{"compound": "1T-TiS₂", "method": "r²SCAN+rVV10", "ρ [g/cm^3]": 3.22, "energy above the convex hull of competing phases [meV atom⁻¹]": -28, "cohesive energy [eV per atom]": 5.19, "experimental value": "density = 3.22 g/cm³ (hexagonal), cohesive energy = 4.94 eV per atom (heats of formation)"}
{"compound": "Pd₂MgSi", "space_group": "Pnma, #62", "method": "r²SCAN+rVV10", "ρ [g/cm^3]": 7.12, "energy above the convex hull of competing phases [meV atom⁻¹]": 19, "cohesive energy [eV per atom]": 4.54, "Fermi-level density of states [per eV per atom]": 0.37}